{"formula": "rhombohedral B2CPu", "sg": "R-3m", "xc": "HSE06", "net magnetic moment [μB/atom]": 1.18}
{"formula": "tetragonal CuInSiTe4", "sg": "I-4", "xc": "PBEsol", "theoretical band gap [eV]": 0.89}